Calculated properties

a-Si3N4 [4.3 NH2 + 4.3 NH per nm²] in comparison with a-SiO2 [4.1 OH per nm²], initial uptake of RuO4 with no inhibitor, 10 Pa precursor partial pressure by transition-state theory on optB88-vdW//r2SCAN+rVV10 (no better than guessing on published processes) (remark: r2SCAN+rVV10 missed its lab check on sticking probabilities; first steps on ideal surfaces, not a film's selectivity; one patch of a glass that a learned potential made; the limits are for a further step that takes 1 s or no time; the slab has a lower form; this approach missed its lab check on selectivity) → lower limit of lg(r_Si3N4/r_SiO2) at 150 °C 2.2, lower limit of lg(r_Si3N4/r_SiO2) at 250 °C 1.7, lower limit of lg(r_Si3N4/r_SiO2) at 350 °C -0.2, upper limit of the base-10 logarithm of the uptake rate on Si3N4 relative to SiO2 at 150 °C 14.3, upper limit of the base-10 logarithm of the uptake rate on Si3N4 relative to SiO2 at 250 °C 13.7, upper limit of the base-10 logarithm of the uptake rate on Si3N4 relative to SiO2 at 350 °C 13.6